DFT (r2SCAN) gives the (110) surface of BaLa4Cu4FeO13 (P4/m) (ending in half a plane of BaFeO over O) an electron work function of 4.1 eV.
hybrid DFT (HSE06) predicts that Nb_Ti in monoclinic Sr2TiO(PO4)2 (Cc, no. 9) (remark: further charges may be stable) has an E(+/0) - E_VBM of 3.54 eV and an E_CBM - E(+/0) of 1.00 eV.
DD-RSH-CAM predicts that Ge on P's site in Zn7P10 (Fdd2) (site 16b at 0.05 0.37 0.6) has an E(+/0) - E_VBM of 0.42 eV, an E_CBM - E(+/0) of 1.65 eV, an E(0/-) - E_VBM of 0.53 eV and an E_CBM - E(0/-) of 1.54 eV.
r2SCAN+rVV10 with HSE06 band edges predicts that H_i in orthorhombic BaLaAuSeS2 (Cmcm, no. 63) (under the most favorable growth conditions for the defect) has an E_form (EF at midgap) of 1.45 eV.
r2SCAN+U predicts that monoclinic Ba3Ti4O9(100) surface (C2, no. 5) (Ba-terminated, with Ti beneath, from the bulk band edges) has an electron affinity χ of 1.4 eV.
DFT (r2SCAN) gives a vacancy of S next to interstitial H in 2H-WS2 (P63/mmc) a pairing energy ((V_S–H_i)^{•} from V_S^{×} + H_i^{•}, energy cost of separating the pair) of 1.37 eV, a pairing energy ((V_S–H_i)^{×} from V_S^{×} + H_i^{×}, energy cost of separating the pair) of 2.06 eV and a pairing energy ((V_S–H_i)′ from V_S′ + H_i^{×}, energy cost of separating the pair) of 2.22 eV.
DD-RSH-CAM predicts that Se vacancy in chalcopyrite CuAlSe2 (I-42d) has an E(2+/0) - E_VBM of 0.94 eV, an E_CBM - E(2+/0) of 2.10 eV, an E(0/-) - E_VBM of 1.99 eV, an E_CBM - E(0/-) of 1.05 eV, an E(-/2-) - E_VBM of 2.72 eV and an E_CBM - E(-/2-) of 0.32 eV.
r2SCAN with HSE06 band edges predicts that Sb_Ge in orthorhombic BeGeN2 (Pna21, no. 33) (host decomposition products as atomic reservoirs) (remark: further charges may be stable) has a formation energy in the +1 charge state with the Fermi level at the valence band maximum of 0.55 eV, a formation energy in the 0 charge state with the Fermi level at the valence band maximum of 4.29 eV and a formation energy in the -1 charge state with the Fermi level at the valence band maximum of 7.99 eV.
r2SCAN with HSE06 band edges predicts that interstitial H in La5O2NS4 (C2/m) (in the growth that favours it most) has a formation energy in the +1 charge state with the Fermi level at the valence band maximum of -1.17 eV and a formation energy in the -1 charge state with the Fermi level at the valence band maximum of 2.24 eV.
DFT (r2SCAN) gives tetragonal Ca2NiN2 (I4/mmm, no. 139) a hull distance of 0.0 meV per atom, an E_coh of 4.53 eV atom⁻¹ and a mass per unit volume of 3.63 g cm⁻³.
DFT (r2SCAN) gives orthorhombic Ni3Pt(010) surface (Pmmm, no. 47) (NiPt-terminated, with 2 Ni beneath and, on the other side, terminated by 2 Ni, with NiPt beneath) a mean E_surf of 2.30 J/m² and an average isotropic surface stress (positive = tensile) of 1.8 N/m.
hybrid DFT (HSE06) predicts that hexagonal Nd3UO6Cl3(11-20) surface (P63/m, no. 176) (Cl-terminated, with Cl, a half layer of Nd, 2 O and Nd beneath, from the bulk band edges) (remark: 4f levels left out) has an electron affinity χ of 3.8 eV.